Computed values

## YSi2 [P6/mmm], +3.6% uniaxial strain along [1-100], other dimensions held
r2SCAN meta-GGA results
lowest Γ-point phonon frequency excluding acoustic modes (imaginary reported as negative): 141.7 cm^-1

## MnAl [P4/mmm, tetragonal]
DFT (PBEsol) results
lowest Γ-point phonon frequency excluding acoustic modes (imaginary reported as negative): 340.3 cm^-1

## Nb₄W [I4/m, tetragonal]
DFT (PBEsol) results
lowest Γ-point phonon frequency excluding acoustic modes (imaginary reported as negative): 146.8 cm^-1

## CuAl₃P₂Se₂ [P4̄m2, tetragonal], under biaxial strain of +1% in the (001) plane
DFT (PBEsol) results
lowest Γ-point phonon frequency excluding acoustic modes (imaginary reported as negative): 60.12 cm^-1

## Ga₅N₂As₃ [R3m, rhombohedral], under 12 GPa pressure
SOGGA results
lowest Γ-point phonon frequency excluding acoustic modes (imaginary reported as negative): 23.56 cm^-1

## CoNi2Ga3 [P4/mmm], at 2 GPa
DFT (PBEsol) results
lowest Γ-point phonon frequency excluding acoustic modes (imaginary reported as negative): 110.9 cm^-1

## MgSc2O4 [R3m]
r2SCAN meta-GGA results
lowest Γ-point phonon frequency excluding acoustic modes (imaginary reported as negative): 149.0 cm^-1
lattice thermal conductivity perpendicular to the c axis at 300 K: 18.82 W/m·K

## hexagonal K₃As
r2SCAN meta-GGA results
lowest Γ-point phonon frequency excluding acoustic modes (imaginary reported as negative): 50.58 cm^-1